DFT results

crystal; symmetry; case; theory; remark; result; observed
yttrium oxide (Y2O3); R-3c, no. 167; -; PBEsol; -; "a-axis lattice constant 5.753 angstrom; c lattice constant 14.94 angstrom; theoretical density 5.254 g/cm^3; mean distance to the closest neighbouring atom 2.223 angstrom"; Y2O3 (Ia-3): density 5.01 g/cm³ (298 K)
CdVBi2; R-3m, no. 166; -; PBEsol; -; "DOS within ~0.2 eV of E_F 0.697 states/eV per atom; average Fermi velocity 3.468 10⁵ m/s"; -
SnSi3O8; P1, no. 1; -; MACE-MPA-0 (machine-learned potential); -; enthalpy of formation -2.56 eV per atom; -
BeCd4Zn3S8; Pm, no. 6; -; r2SCAN+D4; -; calculated VBM–CBM gap 2.23 eV; -
In4NAs3; Pmm2, no. 25; under biaxial strain of -2% in the (010) plane; LDA; -; "first-shell As bond distance (max.) 2.652 angstrom; relative change in the (010) interplanar spacing 1.584 %"; -
HfZr3O8; I-42m; -; SCAN; doubtful: it includes the strain energy of another functional's geometry; enthalpy of formation -3.83 eV per atom; -
KLaSn2O6; Fm-3m, no. 225; -; PBEsol+U; -; calculated minimum direct band gap 0.709 eV; -
YZnIn; Imma, no. 74; uniaxial [010] strain of +3%, laterally clamped; PBE; -; calculated VBM–CBM gap 0.00 eV; -
PbSi3C2Ge2; Cmm2, no. 35; uniaxial [001] strain of -3%, laterally clamped; PET-MAD-S 1.6 (machine-learned potential); -; "strain energy 6.804 meV/atom; axial stress under uniaxial loading (tensile positive) -4.451 GPa"; -
TaNbCo6; P-6m2, no. 187; under biaxial strain of -1.2% in the (0001) plane; PET-MAD-S 1.6 (machine-learned potential); -; volume per atom 11.5 Å^3/atom; -
CoNiTi2O6; R3, no. 146; +2.4% [0001] uniaxial strain; rigid-ion Morse (force field); not the ground state; volume per atom 10.7 Å^3/atom; -
TaNbP2; Imm2, no. 44; -; PET-OMat-S (machine-learned potential); -; compression modulus 197 GPa; -
Cs3ZnCl5; I4/mcm, no. 140; +1.5% [100] uniaxial strain; HSE06@PBE; -; calculated VBM–CBM gap 5.85 eV; -
KRbAl2Ge2O8; P3; +3% biaxial strain in the (0001) plane; SevenNet-0 (machine-learned potential); -; "strain energy 9.496 meV/atom; mean in-plane stress σ_∥ (positive = tensile) 3.011 GPa"; -
Ba2ZrSnO6; P4/mmm, no. 123; (001) in-plane biaxial strain of +2.4%, no out-of-plane cell relaxation; LDA; -; CBM effective mass 0.29 mₑ; -
SrAl2PbO6; P4/mmm; at 12 GPa; PBEsol; -; ΔV/V -6.298 %; -
Ta2NbAl9; Fmmm, no. 69; +1.6% [001] uniaxial strain; PBE; -; "first-shell Ta bond distance (max.) 2.894 angstrom; mean transverse strain ε_trans -0.213 %"; -
CuZn3O4; P3m1, no. 156; -; PBEsol; -; "DOS within ~0.2 eV of E_F 0.407 states/eV per atom; spin polarization P close to the Fermi level -28.07 %; largest local magnetic moment (spin contribution) 0.192 Bohr magnetons"; -
LiPbAs; P42/mmc, no. 131; -; PBE; -; calculated VBM–CBM gap 0.00 eV; -
Ga6N5P; P3m1, no. 156; -; PBEsol; -; volume per atom 12.6 Å^3/atom; -
Co2NBr; P3m1; -; PBE; doubtful; magnetic moment per atom 0.24 μ_B/atom; -
Li3Cu5O4; C2, no. 5; -; PBEsol; -; calculated VBM–CBM gap 1.43 eV; -
SrMgOS; R3m, no. 160; -; PBE; -; calculated minimum direct band gap 2.379 eV; -
TiTaN2; P4/mmm, no. 123; -; r²SCAN; doubtful; average Fermi velocity 8.117 10⁵ m/s; -
Mn4SeTe3; P-6m2; -; PBE; not the ground state; magnetic moment per atom 1.97 μ_B/atom; -
copper(I) sulfide (Cu2S); Cmcm, no. 63; -; SevenNet-l3i5 (machine-learned potential); -; "Hill shear modulus 13.02 GPa; E_Hill 35.29 GPa; ν_H 0.355; longitudinal sound speed in the polycrystalline material 3.307 km/s; S-wave velocity of the polycrystalline material 1.566 km/s; Debye characteristic temperature from elastic data 205.7 K"; Cu2S (α, Aem2): Debye temperature 300 K
Mn2Pt2GaBi; R3m, no. 160; ferromagnetic configuration; PBE; -; enthalpy of formation -0.20 eV per atom; -
FeB-type zirconium monosilicide; -; under biaxial strain of -2.4% in the (001) plane; PBEsol; -; "DOS within ~0.2 eV of E_F 0.274 states/eV per atom; strain energy 21.77 meV/atom; mean in-plane stress σ_∥ (positive = tensile) -8.725 GPa"; -
Li2TiTeO6; Pmm2; -; revPBE; -; DOS within ~0.2 eV of E_F 0.082 states/eV per atom; -
La3Sc2N5; C2/m; -; MACE-MPA-0+D3(BJ) (machine-learned potential); -; volume per atom 15.2 Å^3/atom; -
Pd5Al3; Pbam, no. 55; under biaxial strain of -3% in the (010) plane; PBE; -; DOS within ~0.4 eV of E_F 0.283 states/eV per atom; -
H12CrN4Cl2I; C2/m, no. 12; -; LAK; -; CBM effective mass 1.78 mₑ; -